With PBE, we obtain for FeCo₂Ni (#156) (keeping the IrCo₂Ni lattice) a D(E) averaged from about 0.2 eV below to about 0.2 eV above E_F of 0.993 states/eV per atom, a Fermi velocity averaged over the Fermi surface of 2.777 10⁵ m/s, a spin polarisation near the Fermi level of -67.22 %, a maximum atom-resolved spin moment of 2.657 μ_B, an unscreened plasma energy averaged over polarisation directions of 5.536 eV and an in-plane Drude plasma frequency of 5.759 eV. Calculations on VSnSe₄ (#164) (under biaxial strain of +1.5% in the (0001) plane) with PBE+D3(BJ) yield a D(E) averaged from about 0.2 eV below to about 0.2 eV above E_F of 0.502 states/eV per atom, a spin polarisation near the Fermi level of 73.00 %, a maximum atom-resolved spin moment of 1.348 μ_B, a strain energy per atom of 3.498 meV/atom and an average in-plane stress (σ_xx + σ_yy)/2 (tensile > 0) of 1.565 GPa. With r²SCAN+rVV10, we obtain for AlBP₂ (#164) a D(E) averaged from about 0.2 eV below to about 0.2 eV above E_F of 0.285 states/eV per atom. With PBE, we obtain for NdAuAl₄Ge₂ (#166) (+2% biaxial strain in (101̄0), no Poisson relaxation) (remark: doubtful) a D(E) averaged from about 0.2 eV below to about 0.2 eV above E_F of 0.579 states/eV per atom. Calculations on ordered In₀.₅Ga₀.₅Te (#166) with RPBE yield a D(E) averaged from about 0.2 eV below to about 0.2 eV above E_F of 0.419 states/eV per atom and a Fermi velocity averaged over the Fermi surface of 9.327 10⁵ m/s. With PBEsol, we obtain for In₃GaSbBi₃ (#25) (uniaxially strained by +0.5% along [100]) (remark: doubtful) a D(E) averaged from about 0.2 eV below to about 0.2 eV above E_F of 0.308 states/eV per atom. With LAK, we obtain for rock-salt AlAs (#225) (+3% biaxial strain in (001), no Poisson relaxation) a D(E) averaged from about 0.2 eV below to about 0.2 eV above E_F of 0.389 states/eV per atom, a Fermi velocity averaged over the Fermi surface of 7.125 10⁵ m/s, a strain energy per atom of 20.69 meV/atom and an average in-plane stress (σ_xx + σ_yy)/2 (tensile > 0) of 5.475 GPa. With GFN1-xTB (tight binding), we obtain for WPtS₄ (#187) (under biaxial strain of -2% in the (0001) plane) a D(E) averaged from about 0.2 eV below to about 0.2 eV above E_F of 0.660 states/eV per atom, a strain energy per atom of 3.872 meV/atom and an average in-plane stress (σ_xx + σ_yy)/2 (tensile > 0) of -1.802 GPa. With LDA, we obtain for NbSn2S6 (P-3m1) (at 4 GPa) a D(E) averaged from about 0.2 eV below to about 0.2 eV above E_F of 0.267 states/eV per atom. With LDA, we obtain for Ta₂F (#69) a D(E) averaged from about 0.2 eV below to about 0.2 eV above E_F of 0.601 states/eV per atom and a Fermi velocity averaged over the Fermi surface of 5.060 10⁵ m/s. Calculations on β-Hg with PBEsol yield a D(E) averaged from about 0.2 eV below to about 0.2 eV above E_F of 0.244 states/eV per atom, a Fermi velocity averaged over the Fermi surface of 11.66 10⁵ m/s, a stiffness matrix element C11 of 37.48 GPa, a stiffness matrix element C12 of 36.47 GPa, a stiffness matrix element C13 of 32.87 GPa and a stiffness matrix element C33 of 32.06 GPa. With r²SCAN, we obtain for LiPbSn (P63/mmc) (remark: doubtful) a D(E) averaged from about 0.2 eV below to about 0.2 eV above E_F of 0.420 states/eV per atom.